First-principles data

| formula | case | functional | remark | result |
|---|---|---|---|---|
| a-InGaZnO (In:Ga:Zn = 1:4:1) | O atom (bonded to 2 In and 1 Ga at 1.86 to 2.10 Å), undefected host, quenched structure no. 8 | HSE06 on r2SCAN geometries | such values missed their lab check; a learned potential made the glass | oxygen-17 quadrupolar coupling C_Q 6.81 MHz |
| In-Zn-O in the amorphous phase (In:Zn at. ratio 5:1) | O atom (bonded to 3 In; 3.30 Å from the defect) at an O vacancy holding one H (charge -1; as H on metal; the missing O was bonded to 3 In; nearest metals In at 1.7 Å, In at 1.9 Å, In at 2.3 Å, Zn at 3.0 Å and In at 3.8 Å) | HSE06 on r2SCAN geometries | such values missed their lab check; a learned potential made the glass; it may ionize in a larger cell; metals trap two of the electrons, and in HSE06 such forms are almost never as stable as charge +1; the sign means little, as η is near 1 | oxygen-17 quadrupolar coupling C_Q -4.98 MHz |
| a-InGaZnO (In:Ga:Zn = 1:2:1) | O atom (bonded to 3 In and 1 Ga at 1.86 to 2.29 Å), undefected host, quenched structure no. 8 | HSE06 on r2SCAN geometries | such values missed their lab check; a learned potential made the glass | oxygen-17 quadrupolar coupling C_Q 1.77 MHz |
| Ga-Zn-O in the amorphous phase (Ga:Zn at. ratio 1:2) | O atom (bonded to 1 Ga and 3 Zn at 1.85 to 2.12 Å), undefected host, quenched structure no. 6 | HSE06 on r2SCAN geometries | such values missed their lab check; a learned potential made the glass | oxygen-17 quadrupolar coupling C_Q 3.24 MHz |
| a-InGaZnO (In:Ga:Zn = 2:1:3) | O atom (bonded to 1 In, 1 Ga and 1 Zn; 2.11 Å from the defect) at interstitial H (charge +1; as a hydroxyl; nearest metals Ga at 2.5 Å, In at 2.5 Å, Ga at 2.8 Å, Zn at 2.9 Å and In at 2.9 Å) | LAK on r2SCAN geometries | such values missed their lab check; a learned potential made the glass | oxygen-17 quadrupolar coupling C_Q 4.27 MHz |
| amorphous In-Ga oxide (In:Ga = 1:1) | O atom (bonded to 4 In; 3.54 Å from the defect) at interstitial H (charge +1; as a hydroxyl; nearest metals Ga at 2.4 Å, In at 2.6 Å, In at 2.6 Å, In at 2.7 Å and In at 2.9 Å) | HSE06 on r2SCAN geometries | such values missed their lab check; a learned potential made the glass | oxygen-17 quadrupolar coupling C_Q 1.60 MHz |
| a-InGaZnO (In:Ga:Zn = 5:1:3) | O atom (bonded to 2 In and 1 Ga; 2.25 Å from the defect) at an O vacancy holding two H (charge +2; as one H on metal and a hydroxyl; the missing O was bonded to 2 In, 1 Ga and 1 Zn; nearest metals In at 2.2 Å, Zn at 2.2 Å, In at 2.3 Å, Ga at 2.3 Å and In at 3.4 Å) | LAK on r2SCAN geometries | such values missed their lab check; a learned potential made the glass | oxygen-17 quadrupolar coupling C_Q 4.54 MHz |
| a-InGaZnO (In:Ga:Zn = 2:3:1) | O atom (bonded to 3 Ga; to 3 Ga and 1 Zn without the defect; 3.69 Å from the defect) at interstitial H (charge -1; as H on metal; nearest metals Ga at 1.9 Å, In at 1.9 Å, Ga at 3.0 Å, Ga at 3.2 Å and Ga at 3.3 Å) | HSE06 on r2SCAN geometries | such values missed their lab check; a learned potential made the glass; usually not the lowest form at this charge | oxygen-17 quadrupolar coupling C_Q 4.66 MHz |
| Ga-Zn-O in the amorphous phase (Ga:Zn at. ratio 2:1) | O atom (bonded to 3 Ga; 3.61 Å from the defect) at interstitial H (charge -1; as H on metal; nearest metals Ga at 1.5 Å, Ga at 3.3 Å, Zn at 3.3 Å, Ga at 3.3 Å and Ga at 3.4 Å) | HSE06 on r2SCAN geometries | such values missed their lab check; a learned potential made the glass; usually not the lowest form at this charge; includes a lasting rearrangement of the glass | oxygen-17 quadrupolar coupling C_Q 6.28 MHz |
| a-InGaZnO (In:Ga:Zn = 1:1:2) | O atom (bonded to 2 In and 1 Zn; 2.55 Å from the defect) at an O vacancy holding two H (charge 0; as two H on metals; the missing O was bonded to 2 In and 2 Zn; nearest metals Zn at 1.8 Å, In at 2.2 Å, In at 2.4 Å, Zn at 2.6 Å and Ga at 3.3 Å) | DFT-r2SCAN | such values missed their lab check; a learned potential made the glass | oxygen-17 quadrupolar coupling C_Q 3.90 MHz; EFG asymmetry parameter η 0.11 |
| a-InGaZnO (In:Ga:Zn = 10:1:1) | O atom (bonded to 3 In and 1 Zn; 3.26 Å from the defect) at an O vacancy with one H 2.6 Å away (charge -1; as H on metal; the missing O was bonded to 3 In; the metals nearest to the vacant site are In at 1.9 Å, In at 2.2 Å, In at 2.3 Å, In at 2.9 Å and Zn at 3.2 Å) | DFT-r2SCAN | such values missed their lab check; a learned potential made the glass; it may ionize in a larger cell; metals trap two of the electrons, and in HSE06 such forms are almost never as stable as charge +1 | oxygen-17 quadrupolar coupling C_Q -2.05 MHz; EFG asymmetry parameter η 0.22 |
| amorphous In-Zn oxide (In:Zn = 2:1) | O atom (bonded to 4 In; 2.99 Å from the defect) at interstitial H (charge -1; as a hydroxyl; nearest metals In at 2.4 Å, In at 2.7 Å, In at 2.7 Å, In at 2.8 Å and Zn at 2.8 Å) | LAK on r2SCAN geometries | such values missed their lab check; a learned potential made the glass; the structure isn't a minimum in HSE06; it may ionize in a larger cell; metals trap two of the electrons, and in HSE06 such forms are almost never as stable as charge +1 | oxygen-17 quadrupolar coupling C_Q -1.02 MHz |
| Ga-Zn-O in the amorphous phase (Ga:Zn at. ratio 5:1) | O atom (bonded to 4 Ga at 1.90 to 2.25 Å), undefected host, quenched structure no. 5 | HSE06 on r2SCAN geometries | such values missed their lab check; a learned potential made the glass; the sign means little, as η is near 1 | oxygen-17 quadrupolar coupling C_Q 3.38 MHz |
| amorphous In-Zn oxide (In:Zn = 1:3) | O atom (bonded to 2 In and 1 Zn at 1.94 to 2.14 Å), defect-free, quenched sample 5 | HSE06 on r2SCAN geometries | such values missed their lab check; a learned potential made the glass; the sign means little, as η is near 1 | oxygen-17 quadrupolar coupling C_Q 4.02 MHz |
| glassy Ga$_2$O$_3$ | O atom (bonded to 3 Ga; 2.80 Å from the defect) at an O vacancy holding one H (charge -1; as H on metal; the missing O was bonded to 3 Ga; nearest metals Ga at 1.7 Å, Ga at 1.7 Å, Ga at 2.0 Å, Ga at 3.3 Å and Ga at 3.3 Å) | LAK on r2SCAN geometries | such values missed their lab check; a learned potential made the glass; metals trap two of the electrons | oxygen-17 quadrupolar coupling C_Q 3.39 MHz |
| a-InGaZnO (In:Ga:Zn = 3:1:2) | O atom (bonded to 1 In, 1 Ga and 1 Zn; 3.32 Å from the defect) at interstitial H (charge -1; as a hydroxyl; nearest metals Ga at 2.3 Å, Zn at 2.5 Å, In at 2.6 Å, In at 2.8 Å and Zn at 2.8 Å) | LAK on r2SCAN geometries | such values missed their lab check; a learned potential made the glass; it may ionize in a larger cell; metals trap two of the electrons, and in HSE06 such forms are almost never as stable as charge +1 | oxygen-17 quadrupolar coupling C_Q 3.76 MHz |